Computed values

Q: What does MS2 give for C54 TiSi2 (at a pressure of 6 GPa)?
A: The density of states within about 0.2 eV of the Fermi level is 0.336 states/eV per atom.